Calculated properties

Sn3Bi2 in Pn-3m, +3% uniaxial strain along [111]; DFT-PBEsol (remark: doubtful: the k-mesh, or the interpolation on it, may be too coarse); mean density of states in a window of roughly ±0.2 eV centred on EF 0.367 states/eV per atom
MgCuO₂ in I4₁/amd; SCAN; mean density of states in a window of roughly ±0.2 eV centred on EF 0.330 states/eV per atom
ReSTe in R3m; DFT (LDA); mean density of states in a window of roughly ±0.2 eV centred on EF 0.774 states/eV per atom; average Fermi velocity 3.059 10⁵ m/s
TaWC₂ in P4/mmm; rev-vdW-DF2; mean density of states in a window of roughly ±0.2 eV centred on EF 0.399 states/eV per atom; average Fermi velocity 8.407 10⁵ m/s